DFT results

a free-standing (010) film of 10 cation layers cut from β (C2/m) Ga2O3, indexed on a 12.2 × 3.0 × 5.8 Å cell, with 2 × (3 O replaced by 2 N) on each face per 69 Å² cell by r2SCAN on r2SCAN+rVV10 geometries (remark: not checked against measurements; it may have no barrier to the lower form; only metastable) -> surface energy σ (mean of both faces, relative to the crystal and free NH3 and H2O at 0 K) 3.2 J/m^2, energy relative to the bulk β (C2/m) phase and free NH3 and H2O at 0 K 688.3 meV per cation, substitution energy relative to the bare film per 3 O replaced with 2 N, with NH<sub>3</sub> as reactant and H<sub>2</sub>O as product (negative if favourable) 3.587 eV, magnitude of the vacuum-level offset between the two faces 0.04 eV
free-standing α-PbO<sub>2</sub>-type (Pbcn) GeO<sub>2</sub>(110) slab with 8 cation layers, indices defined for lattice constants 4.3, 5.3, 4.8 Å, nothing adsorbed by r2SCAN+rVV10 (remark: not checked against measurements) -> surface energy σ (mean of both faces) 1.7 J/m^2, total energy minus that of the bulk rutile (P42/mnm) phase 317.3 meV per cation, excess energy of the underlying bulk polymorph over bulk rutile (P42/mnm) 99.7 meV per cation, magnitude of the vacuum-level offset between the two faces 0.00 eV